r2SCAN+rVV10 gives a Co atom (bonded to 7 C, and to Ga of the surface) of intact adsorbed CoCp(CO)2 on bare a-InGaZnO₄ (surface coverage 0.86 nm⁻²) (remark: one small patch, and a learned potential made the glass; a bond of the surface opens) a smallest bond length d(Co–C) of 1.72 Å, a longest Co-C bond distance of 2.09 Å, an adsorbate–surface Co–Ga bond length of 2.30 Å and a height along the surface normal, measured from the adsorbate-free slab's topmost heavy atom of 0.3 Å. DFT (PBEsol) gives adsorbed Nb cluster of size n = 5 on W(110) (without surface reaction) (remark: the same calculation in r2SCAN+rVV10 missed its lab check) an energy of the heaped or upright form less the flat-lying form of 1.33 eV.